* TiVO4 [Cm]: r²SCAN+rVV10 theoretical density 4.04 g/cm3, energy relative to competing phases 42 meV atom⁻¹, atomisation energy per atom 6.53 eV per atom
* calcium manganese ruthenium oxide (Ca2MnRuO6) [P21/c]: r²SCAN theoretical density 5.05 g/cm3, energy relative to competing phases -1 meV atom⁻¹, atomisation energy per atom 5.43 eV per atom, DOS(EF) 0.17 per eV per atom
* CuFe2O4 [P21/m]: r²SCAN theoretical density 5.33 g/cm3, energy relative to competing phases 55 meV atom⁻¹, atomisation energy per atom 4.88 eV per atom; vs measured: CuFe2O4 (tetragonal spinel, I41/amd): density = 5.35 g/cm³ (X-ray density)
* CsHClF [Ima2]: r²SCAN theoretical density 3.36 g/cm3, atomisation energy per atom 3.27 eV per atom
* sodium nickelate (NaNiO2) [Pmmn]: r²SCAN theoretical density 4.81 g/cm3, energy relative to competing phases 8 meV atom⁻¹, atomisation energy per atom 4.25 eV per atom; vs measured: NaNiO2 (monoclinic low-temperature form, C2/m): density = 4.72 g/cm³
* AgNiAsO4 [R-3]: r²SCAN+U theoretical density 5.36 g/cm3
* lithium chlorite (LiClO2) [P42/ncm]: r²SCAN theoretical density 2.17 g/cm3, energy relative to competing phases 256 meV atom⁻¹, atomisation energy per atom 2.93 eV per atom
* CsMg4Sb2P [P4/mmm]: r²SCAN+rVV10 theoretical density 3.61 g/cm3, energy relative to competing phases 50 meV atom⁻¹, atomisation energy per atom 2.82 eV per atom